Simulation summary

Q: What does LDA give for Ca4Co4BCSi2 (space group C2/m, No. 12) (remark: doubtful: it includes the strain energy of another functional's geometry)?
A: The E_mix (ref. Ca2Co2CSi and Ca2Co2BSi, both Immm) is 1.515 meV/atom.